First-principles data

| Compound | Symmetry | System | Method | Remark | Result |
|---|---|---|---|---|---|
| GaN | - | indium-silicon pair (InGa–SiGa), charge +1, atom: Si with 4 N at 1.76 to 1.79 Å, part of the defect | r2SCAN | - | Bader charge of Si (ground state) 3.04 e |
| hexagonal TaN | P-62m, #189 | silicon diffusion by exchange with a vacancy, on Ta's site, paired with a vacancy of Ta | r2SCAN | - | Bader charge of Si (in the lowest state) 1.98 e; magnetic moment of Si (in the lowest state) 0 μB; relaxation volume (in the lowest state) -6.4 Å³; shortest Si-N distance (in the lowest state) 1.79 Å |
| 4H-SiC | P63mc | interstitial Ir, 4H polytype, charge -1 | r2SCAN | - | Bader charge of Si (one atom 2.6 Å from the defect's centre) 2.71 e; Bader charge of C (mean over 2 atoms 3.4 Å from the defect's centre) -2.76 e; Bader charge of C (mean over 2 atoms 3.5 Å from the defect's centre) -2.75 e; Bader charge of C (one atom 3.6 Å from the defect's centre) -2.74 e; Bader charge of Si (mean over 2 atoms 3.7 Å from the defect's centre) 2.77 e; Bader charge of C (mean over 2 atoms 3.9 Å from the defect's centre) -2.75 e |
| clean β-Si3N4(0001) surface | - | surface Si atom (bonded to 3 N, and to F of the adsorbate; 0.2 Å below the adsorbate-free surface's top heavy atom; one of 2 alike) beside reacted CHF3 (split into CHF (on N) and 2 × F (on Si)), coverage 0.67 per nm² | r2SCAN on r2SCAN+rVV10 geometries | the surface is metastable, as it has a lower form; other products may be lower | Bader charge of Si (ground state) 3.11 e; Bader charge of Si (with the core hole, counting its charge) 3.16 e; range of the initial-state Si 2p3/2 shifts over the like atoms (highest less lowest) 0.12 eV |
| A-La2O3 | - | fluorine-silicon pair (FO–SiLa), charge 0, on the O site with 4 La at 2.37 to 2.45 Å, atom: Si with 3 O at 1.72 to 1.82 Å, part of the defect | r2SCAN | - | Bader charge of Si (ground state) 1.78 e |
| tetragonal ZrSiO4 | I41/amd, #141 | vacancy-vacancy pair (VO–VO), charge -2, atom: Si with 3 O at 1.70 to 1.71 Å, 1.3 Å from the defect | r2SCAN | the vacancy's electrons may be shared out unevenly | Bader charge of Si (ground state) 1.73 e; change in the Bader charge of Si (from the perfect crystal) -1.46 e |
| an extra Si atom in amorphous Ta39Al14N47 | - | relaxed from the largest voids, mean over sites | r2SCAN | a learned potential made the glass | Bader charge of Si (at the easiest hop's saddle) 0.54 e; Bader volume of Si (at the easiest hop's saddle) 12.8 Å³; magnetic moment of Si (at the easiest hop's saddle) 0 μB; distance from Si to its nearest atom (at the easiest hop's saddle) 1.95 Å |
| monoclinic HfO2(010) with platinum(111) top and bottom electrodes | - | added Si atom (bonded to 5 O at 1.68 to 1.79 Å; 3.2 Å into the monoclinic HfO2(010) from the electrode's outer plane) at Si on Hf's site (3.2 Å into the monoclinic HfO2(010) from the electrode's outer plane) in a stack | r2SCAN | one small model of the interface; atoms move off their sites | Bader charge of Si (ground state) 3.32 e; gain of electrons on the atom with a core hole (in the bands within about 1 eV of the Fermi level) 0.00 |
| clean Si-Co-Si trilayer-terminated CoSi2(111) | - | Si atom (in Br2Si; bonded to 2 Br, and to Co and Si of the surface) of reacted SiBr4 (split into Br2Si (on Co and Si) and 2 × Br (on Co and Si)), coverage 0.91 per nm² | r2SCAN on r2SCAN+rVV10 geometries | other products may be lower | Bader charge of Si (ground state) 1.29 e; Bader charge of Si (with the core hole, counting its charge) 0.23 e; adsorbate's gain of Bader electrons with the core hole (which overstates the charge transfer) 1.40 |
| cubic Y2O3 | Ia-3 | F on O's site next to Si on Y's site, charge 0, on the Y site with 6 O at 2.25 to 2.33 Å, atom: Si with 3 O at 1.70 to 1.71 Å and 3 Y at 2.90 to 3.01 Å, part of the defect | r2SCAN | - | Bader charge of Si (ground state) 1.84 e |
| pristine (-111) facet of m-HfO2 | - | Si atom (in Cl2Si; bonded to 2 Cl, and to 2 O of the surface) of the adsorbed product of the step SiCl3* → SiCl2* + Cl* (earlier: Si2Cl6 dissociates at its bond to SiCl3; SiCl3 = trichlorosilyl), coverage 0.76 per nm² | r2SCAN on r2SCAN+rVV10 geometries | the product may have lower forms | Bader charge of Si (ground state) 3.06 e; Bader charge of Si (with the core hole, counting its charge) 2.88 e; adsorbate's gain of Bader electrons with the core hole (which overstates the charge transfer) 0.46 |
| GaAs | - | silicon-silicon pair (SiAs–SiGa), charge 0, atom: Si with 1 Si at 2.34 Å and 3 As at 2.40 to 2.41 Å, part of the defect | r2SCAN | - | Bader charge of Si (ground state) 0.75 e |
| adsorbate-free Cu(111) | - | Si atom (bonded to 2 H and 2 N, and to 2 Cu of the surface) of intact adsorbed SiH2(NHtBu)2, coverage 0.67 per nm² | r2SCAN on r2SCAN+rVV10 geometries | - | Bader charge of Si (ground state) 2.52 e; Bader charge of Si (with the core hole, counting its charge) 1.68 e; adsorbate's gain of Bader electrons with the core hole (which overstates the charge transfer) 0.94 |
| α-cristobalite SiO2(101) with 4.9 Q³ silanols/nm² | - | Si atom (in C4H13N2O3Si; bonded to H and 2 N, and to O of the surface) of the adsorbed product of the step O-SiH(NMe2)2* + O3 → O-SiH(NMe2)(NMeCH2-OOOH)* (earlier: SiH(NMe2)3 binds at O-H and loses NMe2 as HNMe2), coverage 0.61 per nm² | r2SCAN on r2SCAN+rVV10 geometries | the product may have lower forms | Bader charge of Si (ground state) 3.01 e; Bader charge of Si (with the core hole, counting its charge) 2.84 e; adsorbate's gain of Bader electrons with the core hole (which overstates the charge transfer) 0.22 |
| bare W(110) | - | Si atom (in SiH; bonded to H, and to 3 W of the surface) of the adsorbed product of the step SiH3(NiPr2) → SiH3* + NiPr2*, coverage 0.88 per nm² | r2SCAN on r2SCAN+rVV10 geometries | the product may have lower forms | Bader charge of Si (ground state) 1.01 e; Bader charge of Si (with the core hole, counting its charge) 0.09 e; adsorbate's gain of Bader electrons with the core hole (which overstates the charge transfer) 1.60 |
| hydroxylated alpha-phase Al2O3 (0001) with 15.3 × 10¹⁴ bridging OH groups per cm² | - | Si atom (in a molecule with no bond to the surface; bonded to N and 3 C) of intact adsorbed SiMe3(NMe2), coverage 0.73 per nm² | r2SCAN on r2SCAN+rVV10 geometries | - | Bader charge of Si (ground state) 2.86 e; Bader charge of Si (with the core hole, counting its charge) 2.09 e; adsorbate's gain of Bader electrons with the core hole (which overstates the charge transfer) 0.06 |
| OH/H-terminated Ge(100)-(2×1) (one of each per dimer, all OH on the same side of the dimer row) | - | Si atom (in SiH2; bonded to 2 H, and to O and Ge of the surface) of reacted Si2H6 (split into H3OSi (with OH from the slab, on Ge) and H4Si (with no bond to the surface)), coverage 0.78 per nm² | r2SCAN on r2SCAN+rVV10 geometries | other products may be lower | Bader charge of Si (ground state) 2.30 e; Bader charge of Si (with the core hole, counting its charge) 1.52 e; adsorbate's gain of Bader electrons with the core hole (which overstates the charge transfer) 0.93 |
| pristine Si0.5Ge0.5(100) with buckled dimers in a p(2×2) arrangement | - | surface Si atom (bonded to 2 Si and Ge, and to O of the adsorbate; 0.7 Å below the adsorbate-free surface's top heavy atom) beside intact adsorbed HCOOH, coverage 0.82 per nm² | r2SCAN on r2SCAN+rVV10 geometries | one random arrangement of the alloy | Bader charge of Si (ground state) 0.31 e; Bader charge of Si (with the core hole, counting its charge) -0.34 e |
| additional silicon atom in the amorphous Cu50Zr50 matrix | - | relaxed from the largest voids, mean over sites | r2SCAN | a learned potential made the glass | Bader charge of Si (at the easiest hop's saddle) -1.25 e; Bader volume of Si (at the easiest hop's saddle) 20.7 Å³; magnetic moment of Si (at the easiest hop's saddle) 0 μB; distance from Si to its nearest atom (at the easiest hop's saddle) 2.34 Å |
| bare silicon (111) in the adatom and rest-atom (2×2) reconstruction | - | surface Si atom (bonded to 4 Si, and to Cl of the adsorbate; 0.1 Å above the adsorbate-free surface's top heavy atom) beside intact adsorbed HfCl4, coverage 0.65 per nm² | r2SCAN on r2SCAN+rVV10 geometries | the real surface's full reconstruction is left out; partly dissociated, with a bond stretched by over 18%; at best metastable, as a reacted form is lower | Bader charge of Si (ground state) 0.40 e; Bader charge of Si (with the core hole, counting its charge) -0.41 e |
| adsorbate-free Rh(111) | - | Si atom (bonded to 2 C and 2 Cl) of intact adsorbed SiMe2Cl2, coverage 1.01 per nm² | r2SCAN on r2SCAN+rVV10 geometries | at best metastable, as a reacted form is lower | Bader charge of Si (ground state) 2.80 e; Bader charge of Si (with the core hole, counting its charge) 1.85 e; adsorbate's gain of Bader electrons with the core hole (which overstates the charge transfer) 0.60 |
| adsorbate-free Pt(111) | - | Si atom (in Cl3Si; bonded to 3 Cl, and to Pt of the surface) of reacted Si2Cl6 (split into Cl3Si (on Pt), Cl2Si (on Pt) and Cl (on Pt)), coverage 0.94 per nm² | r2SCAN on r2SCAN+rVV10 geometries | other products may be lower | Bader charge of Si (ground state) 2.66 e; Bader charge of Si (with the core hole, counting its charge) 1.72 e; adsorbate's gain of Bader electrons with the core hole (which overstates the charge transfer) 1.26 |